Calculations on F⁻-promoted Si–O bond hydrolysis of the SiO<sub>2</sub> cluster model Si(OSiH<sub>3</sub>)<sub>3</sub>-OH in water (associative pathway, 3 additional explicit waters, etchant concentration 1 mol/L) with ωB97M-V/C-PCM//B3LYP-D4 (remark: this method missed its lab check) yield a Δ‡G at 25 °C (greatest increase from the reactants or any preceding local minimum) of 68.0 kJ/mol and a base-10 logarithm of the per-bond Eyring rate in s⁻¹ at 25 °C and an etchant concentration of 1 mol L⁻¹ of 0.9. With HSE06 on r2SCAN geometries, we obtain for a Ga atom (bonded to 4 O and 1 H; to 4 O without the defect; 1.86 Å from the defect) at an O vacancy with one H 2.4 Å away (charge -1; as H on metal; the missing O was bonded to 1 Ga and 2 Zn; the metals nearest to the vacant site are Ga at 1.4 Å, Zn at 1.6 Å, Zn at 1.7 Å, Ga at 3.3 Å and Ga at 3.4 Å) in amorphous gallium zinc oxide with an atomic Ga:Zn ratio of 1:1 (remark: such values missed their lab check; a learned potential made the glass; metals trap two of the electrons) a ⁷¹Ga NMR quadrupolar coupling parameter C_Q of -22.8 MHz. With r2SCAN meta-GGA, we obtain for a Ge dangling bond (backed by two Si and one Ge) near the interface of SiO2 on relaxed Si0.25Ge0.75(001) (0.9 Å into the Si0.25Ge0.75 from interface 1, total charge 0, reaction: Ge-H + H2O → Ge-OH + H2) (remark: one path at one site in one model; an end point may not be fully relaxed; the products have a lower arrangement; not checked against measurements) an activation energy for the reverse reaction, E<sub>a</sub>,r of 0.97 eV. Calculations on O-vacancy defect near the interface of an amorphous HfO<sub>2</sub> film on amorphous SiO<sub>2</sub> (1.3 Å into the amorphous HfO2 from interface 2, total charge 0, reaction: the O vacancy + H2 → 2 H on its cations) with RPBE (remark: one path at one site in one model; not checked against measurements) yield an activation barrier in the forward direction of 0.14 eV, an activation energy for the reverse reaction, E<sub>a</sub>,r of 2.01 eV and a reaction energy ΔE<sub>r</sub> (E<sub>FS</sub> − E<sub>IS</sub>) of -1.88 eV. Calculations on a C atom (bonded to H and 2 C; one of 3 alike) of intact adsorbed pyridine on amorphous InGaZnO4 with 6.9 OH per nm² (coverage 0.86 per nm²) with PBEsol ΔSCF on r2SCAN+rVV10 geometries (remark: not checked against measurements; one small patch, and a learned potential made the glass; the surface is metastable, as it has a lower form; a bond of the surface opens) yield a ΔE<sub>B</sub>(C 1s) vs. C bonded to H and 2 C in pyridine gas, averaged over 3 such atoms of -0.68 eV. Calculations on a C atom (bonded to H and 2 C, and to 3 Ta of the surface; one of 2 alike) of intact adsorbed HfCp(NMe2)3 on uncovered (110) face of tantalum (at a coverage of 0.81/nm²) with RPBE ΔSCF on r2SCAN+rVV10 geometries (remark: its lab check passed, but had no case like this; partly dissociated, with a bond stretched by over 18%) yield an E<sub>B</sub>(C 1s) (E<sub>F</sub> = 0, calibrated to one experimental line) of 284.76 eV. With RPBE//rev-vdW-DF2, we obtain for the reaction SiCl<sub>3</sub>N(C(CH<sub>3</sub>)(NCH(CH<sub>3</sub>)<sub>2</sub>))(CH(CH<sub>3</sub>)<sub>2</sub>)* → iPr-amd* + SiCl<sub>3</sub>* on Ni/Si-terminated NiSi(010) (axes b < a < c) (iPr-amd: N,N'-diisopropylacetamidinate) (remark: the path may rise further; may include a sideways shift of the top layer, which this method favours; only an estimate, as no saddle converged) an apparent activation energy relative to the gas-phase reactant of 2.22 eV. With PBEsol on HSE06 geometries, we obtain for Al on Hf's site next to S on O's site in monoclinic HfO2 (P21/c) (charge 0, spin 1/2, on the O site with 3 Hf at a mean 2.08 Å, about C1 symmetry, nucleus: Hf with 6 O at 2.04 to 2.24 Å and 1 S at 2.71 Å, 2.71 Å from the atom with the most spin) (remark: this charge is never the stable one) an integrated spin magnetization in the atom's Voronoi volume of 0.059 electrons. With r2SCAN meta-GGA, we obtain for an O atom (bonded to 2 Ga and 1 Zn at 1.83 to 2.01 Å) in amorphous oxide with a metal composition of In:Ga:Zn = 1:2:1 (quenched, defect-free, sample ID 8) (remark: such values missed their lab check; a learned potential made the glass) a C_Q (e²qQ/h) of ¹⁷O of 5.55 MHz and an electric field gradient asymmetry parameter of 0.60. Calculations on the vacancy-nitrogen pair (Vac<sub>C</sub>–N<sub>C</sub>) in 4H-SiC (h and k C sites, moment 0 μB for q = +1 and 1 μB for q = 0, metastable structure for q = 0) with HSE06 + one-dimensional multiphonon theory (remark: from an extrapolated curve; other routes probably dominate; such values missed their lab check badly, and real capture can be far faster) yield a direct multiphonon electron capture cross-section at 300 K, charge state +1 of 9.7e-16 cm², a direct multiphonon electron capture cross-section at 150 K, charge state +1 of 1.4e-15 cm², a direct multiphonon electron capture cross-section at 450 K, charge state +1 of 8.8e-16 cm², an electron capture coefficient C<sub>n</sub> at 300 K by direct multiphonon capture, initial charge state +1 of 1.9e-08 cm³/s and a thermal activation energy of σ<sub>n</sub> near 300 K, electron capture at q = +1 of -0.01 eV. With RPBE//rev-vdW-DF2, we obtain for the reaction Mo(C2H5)Cp2Cl* → Mo(C2H4)Cp2Cl* + H* on Mo(110) (remark: an adsorbate's ring lies on the surface, and has nearly left its metal; the barrier may be far too high, as the path may not begin at the reactant's lowest pose) an energy barrier for the surface reaction from the adsorbed initial state of 0.62 eV. With r2SCAN+rVV10, we obtain for NH2 adsorbed on bare ZrN(100) (coverage 0.73 per nm², intact) (remark: the program warned about an electronic state) a surface preparation energy (distortion to the adsorption geometry) of 0.61 eV, an adsorbate preparation energy of 0.02 eV, an interaction energy between the deformed adsorbate and the deformed surface of -4.21 eV, a nonlocal vdW term of the adsorption energy of -0.13 eV, a ΔZPE of adsorption of 0.18 eV and a largest harmonic wavenumber of the adsorbed species of 3518 cm^-1. With r2SCAN+rVV10 + harmonic transition-state theory on rescaled rev-vdW-DF2 geometries and vibrations, we obtain for outward O diffusion at CoSi<sub>2</sub>(110) (Co/Si termination) (9.9 oxygen adatoms per square nanometer (8 per cell), all left on the surface but the most weakly bound, which reaches its best buried site no deeper than 2.15 Å from its best site 2.15 to 4.3 Å down) (remark: not checked against measurements) a log₁₀ k (T = 200 °C, k in s⁻¹) of 6.1, a log₁₀ k (T = 300 °C, k in s⁻¹) of 7.3 and a log₁₀ k (T = 400 °C, k in s⁻¹) of 8.2. With ωB97X-D3(BJ), we obtain for the gas-phase oxidative addition Cu(hfac) + HCl → CuH(hfac)Cl (hfac: hexafluoroacetylacetonate) a Hirshfeld stockholder charge of the first reactant's copper atom of 0.47 e, a second reactant's reacting Cl–H bond length of 1.28 Å, a Mayer bond index for the Cl-H bond that reacts in the second reactant of 0.99 and a Hirshfeld (stockholder) charge of chlorine in the second reactant of -0.13 e. Calculations on a Si dangling bond (backed by three Si, a centre of the Pb family) with added Cl near the interface of SiO2 on Si(110) (0.8 Å into the Si from interface 2) with HISS (remark: one site in one model; the site was built around H, so may be tight; a lower structure may be missing; not checked against measurements) yield a passivation energy E<sub>pass</sub> vs. molecular Cl<sub>2</sub> (E<sub>F</sub> = E<sub>v</sub> + E<sub>g</sub>/2 of Si, exothermic if negative) of -1.79 eV and a ΔE<sub>pass</sub> (from HCl, 1/2 H<sub>2</sub> released, E<sub>F</sub> at Si midgap, negative if exothermic) of -0.77 eV. With rev-vdW-DF2 on r2SCAN+rVV10 geometries, we obtain for the reaction Si-OH + HBr → Si-Br + H2O of one molecule with one Si-OH bond in SiO<sub>2</sub> glass with six Si atoms per OH group (represented by Si<sub>36</sub>O<sub>75</sub>H<sub>6</sub>) (one site selected for a low-lying product, d(Si–O) = 1.62 Å, ∠Si–O–H = 118°, attacked Si with 4 O neighbors, leaving O with 1 H and 1 Si) (remark: barely checked against measurements; the glass is a bond-switching model; probably about 0.2 eV too low, to judge by coupled cluster on molecules) an energy of the transition state with respect to the separated reactants (free molecule and glass) of 0.75 eV and an activation energy E<sub>a</sub> from the lowest-energy pre-reaction state at the bond of 1.30 eV. With HSE06 on r2SCAN geometries, we obtain for an O atom (bonded to 1 In and 2 Ga; 3.23 Å from the defect) at an O vacancy (charge 0; the missing O was bonded to 3 Ga; nearest metals Ga at 1.5 Å, Ga at 1.8 Å, Ga at 2.4 Å, Ga at 2.9 Å and In at 3.6 Å) in amorphous indium gallium oxide with an atomic In:Ga ratio of 1:5 (remark: such values missed their lab check; a learned potential made the glass) a C_Q (e²qQ/h) of ¹⁷O of 4.77 MHz. With HSE06 hybrid DFT, we obtain for the oxygen-germanium pair (O<sub>i</sub>–Ge<sub>Y</sub>) in cubic Y<sub>2</sub>O<sub>3</sub> (Ia-3) (most stable configuration of each charge state) (remark: the supercell may bias an open shell's anisotropy; not checked against measurements) a min. slope of formation energy vs. (001) biaxial tensile strain across orientational variants of the defect, q = +2, E<sub>F</sub> = VBM of 2 meV/%, an upper bound over defect orientations of the formation energy change per unit tensile biaxial strain in the (001) plane, charge +2, Fermi level at VBM of 50 meV/%, a minimum ∂E<sub>form</sub>/∂ε over orientations, uniaxial tension along [110] with lateral relaxation, charge state +2, Fermi level at E<sub>v</sub> of -38 meV/% and a strain coefficient of the formation energy (tension positive) for uniaxial loading along [110] with free lateral relaxation, most positive over orientations, charge +2, Fermi level at E<sub>V</sub> of 40 meV/%. With harmonic transition-state theory on r2SCAN+rVV10//rev-vdW-DF2, we obtain for the reaction AlH3(N(CH3)3)* → AlH3* + N(CH3)3* on Al/Ni-terminated NiAl(110) precovered with 1.2 iPr-amd per nm² (1.64 nm² cell, iPr-amd: N,N'-diisopropylacetamidinate) (remark: the same calculation in rev-vdW-DF2 missed its lab check on clean surfaces' barriers; only an estimate, as no saddle converged; may be too fast, as any rise to the separated fragments isn't counted) a log10 of the forward rate coefficient in s⁻¹ at 200 °C of 5.6, a log10 of the forward rate coefficient in s⁻¹ at 300 °C of 7.1, a log10 of the forward rate coefficient in s⁻¹ at 400 °C of 8.2 and a log10(s<sub>r</sub>) at 300 °C, with s<sub>r</sub> the reactive sticking coefficient without blocking by the layer of 0.0. With r2SCAN+rVV10, we obtain for an m-ZrO<sub>2</sub> (001) slab in vacuum (P21/c, 6 cation layers) (p(2×1), clean surfaces, 1 Hf on Zr sites per 54 Å², dopants in the top cation layer) (remark: not checked against measurements; the k-mesh can miss a band edge) a vacuum level on the side nearer the dopants minus the valence band edge energy of 8.14 eV, an IE (face away from the dopants) of 8.10 eV, an electron affinity (E<sub>vac</sub> − E<sub>C</sub>), near-dopant face of 3.88 eV, an electron affinity of the far surface of 3.84 eV and a calculated energy gap (counting any surface states) of 4.26 eV. With DD-PBE0 on HSE06 geometries, we obtain for the tantalum-aluminum pair (Ta<sub>Zr</sub>–Al<sub>Zr</sub>) in baddeleyite (ZrO<sub>2</sub>) (charge -1, spin 1/2, about C1 symmetry, nucleus: O with 1 Ta at 2.02 Å and 2 Zr at 2.12 to 2.14 Å, 2.02 Å from the atom with the most spin) a ¹⁷O isotropic hyperfine coupling constant of 2.98 MHz, an anisotropic ¹⁷O hyperfine coupling constant b (A∥ = a + 2b) of -2.61 MHz, a C<sub>Q</sub>(¹⁷O) of -1.45 MHz and an integrated spin magnetization in the atom's Voronoi volume of 0.024 electrons. Calculations on phosphorus at an interstitial site in CoAl (Pm-3m) (1 bar P2 atmosphere, in the absence of compound formation) with PBEsol on rescaled r2SCAN geometries (remark: not checked against measurements; run without spin, though r2SCAN would give the crystal moments; the small cell strains the interstitial, raising its energy) yield a log10 of the equilibrium concentration of dissolved P in atoms per host atom at 100 °C of -63.2, a log10 of the equilibrium concentration of dissolved P in atoms per host atom at 400 °C of -36.9 and a log10 of the equilibrium concentration of dissolved P in atoms per host atom at 800 °C of -24.6. Calculations on a C atom (in C6H6N; bonded to N and 2 C) of reacted aniline (split into C6H6N (on Si) and H (on N)) on β-Si<sub>3</sub>N<sub>4</sub> (10-10) surface without adsorbates (at a coverage of 0.76/nm²) with r2SCAN ΔSCF on r2SCAN+rVV10 geometries (remark: its lab check passed, but had no case like this; other products may be lower; less sure, as electrons probably drifted into a level that the hole pulls down) yield a C 1s core-level binding energy (CLBE, from the surface's pre-adsorption vacuum level, aligned to one measured peak) of 292.31 eV. With HSE06-D3(BJ)//r2SCAN+rVV10, we obtain for the etch step (*Si)(*SiH)2SiF + HF(g) + H2O(g) → (*Si)(*SiH)SiF2 + *SiH2 + H2O(g) (HF breaking the Si-Si chain bond, with H2O as the proton's relay) on Si(110), with one H on each top Si atom (1.25 nm² cell) (remark: not checked against measurements) a co-adsorption energy of the two reactant molecules (negative if bound) of -0.77 eV, a reaction energy from separated reactants to separated products of -0.24 eV, a reaction energy from separated reactants to adsorbed products of -0.43 eV and an E<sub>des</sub> of the gaseous product of 0.19 eV. Calculations on a Si vacancy with added 2 H near the interface of nitrided SiO2 on 4H-SiC(11-20) (interface 1, 2.2 Å inside the 4H-SiC) with HSE06 hybrid DFT (remark: one site in one model; the defect moves or rebonds away from this site; includes a wider rearrangement of the stack; not checked against measurements) yield a passivation reaction energy referenced to H<sub>2</sub> molecules, with the Fermi level at midgap of 4H-SiC (negative = exothermic) of -3.03 eV. With r2SCAN meta-GGA, we obtain for Li on Si's site in NiSi2 (Fm-3m) (remark: not checked against measurements; may not be converged with the cell's size) a defect formation energy of dissolved Li, chemical potentials fixed by bulk Li and bulk Si of -1.22 eV. With r2SCAN meta-GGA, we obtain for an unbroken Si-O bond near the Al<sub>2</sub>O<sub>3</sub>-on-4H-SiC(0001) interface (0.0 Å into the amorphous Al2O3 from interface 1, the Si face, (0001), of 4H-SiC against Al2O3, total charge 0, reaction: Si-O + H2 → Si-H + H-O) (remark: one path at one site in one model; not checked against measurements) a formation energy of the initial state from the neutral site and gas-phase H<sub>2</sub> of 0.59 eV, an E<sub>TS</sub> relative to neutral site + H<sub>2</sub>(g) of 3.03 eV and a FS energy referenced to the separated reactants, neutral site and gas-phase H<sub>2</sub> of 1.84 eV. Calculations on an O atom (bonded to 4 In; 3.18 Å from the defect) at interstitial H (charge -1; as H on metal; nearest metals In at 1.8 Å, In at 2.7 Å, Zn at 2.9 Å, In at 2.9 Å and Zn at 3.5 Å) in amorphous indium zinc oxide with an atomic In:Zn ratio of 1:1 with r2SCAN meta-GGA (remark: such values missed their lab check; a learned potential made the glass; the structure isn't a minimum in HSE06; usually not the lowest form at this charge) yield a C_Q (e²qQ/h) of ¹⁷O of 2.13 MHz and an electric field gradient asymmetry parameter of 0.18. Calculations on the reactant complex of the gas-phase abstraction Ir(EtCp)(CO)2 + OH → Ir(cyclo[C(CH2CH2)CHCHCHCH])(CO)2 + H2O (doublet) with PBE0-D3(BJ)//ωB97X-D3(BJ) (remark: not checked against measurements) yield an enthalpy change from the free reactants at 298 K of -60.7 kJ/mol. Calculations on a surface Ge atom (bonded to 3 Ge, and to Br of the adsorbate; 0.5 Å below the adsorbate-free surface's top heavy atom; one of 2 alike) beside reacted Br2 (split into 2 × Br (on Ge)) on bare Ge(100) in the p(2×2) buckled-dimer reconstruction (at a coverage of 0.78/nm²) with r2SCAN+rVV10 (remark: other products may be lower) yield a d<sub>min</sub>(Ge–Ge) of 2.46 Å, a largest bond length d(Ge–Ge) of 2.53 Å and a Ge–Br bond length to the adsorbate of 2.34 Å. Calculations on interstitial O near the a-ZrO<sub>2</sub>/a-Al<sub>2</sub>O<sub>3</sub> interface (a-Al<sub>2</sub>O<sub>3</sub>, distance to interface 1 = 1.5 Å, q = +2: bonds to 1 Al + 3 Zr, q = -2: bonds to 3 Al + 1 Zr) with TASK (remark: one site in one model; a metastable level in HSE06; not converged with the cell's size; the same calculation in HSE06 missed its lab check) yield an ε(0/-1) − E<sub>VBM</sub>, a-ZrO<sub>2</sub> of 1.10 eV. Calculations on PtAl<sub>2</sub> (Fm-3m) (C1 (fluorite) structure, balanced biaxial tensile strain in (110), out-of-plane lattice spacing relaxed) with RPBE (remark: past the first instability in r2SCAN) yield a true stress averaged over the two in-plane directions at ε<sub>biax</sub> = 4% of 4.49 GPa, a true stress averaged over the two in-plane directions at ε<sub>biax</sub> = 4.9% of 4.70 GPa, a true stress averaged over the two in-plane directions at ε<sub>biax</sub> = 5.2% of 4.68 GPa, a true stress averaged over the two in-plane directions at ε<sub>biax</sub> = 5.4% of 4.66 GPa, a true stress averaged over the two in-plane directions at ε<sub>biax</sub> = 5.7% of 4.56 GPa and a true stress averaged over the two in-plane directions at ε<sub>biax</sub> = 6% of 4.35 GPa.